DFT results

[r²SCAN] SrMg2H6 (space group No. 123), 16 GPa: cell length a = 3.456 angstrom, c = 7.522 angstrom, mass density = 2.630 g/cm^3, average nearest-neighbor distance ⟨d_NN⟩ = 1.846 angstrom, minimum distance from Sr to its nearest neighbors = 2.374 angstrom, longest center-to-vertex distance in the Sr coordination polyhedron = 2.444 angstrom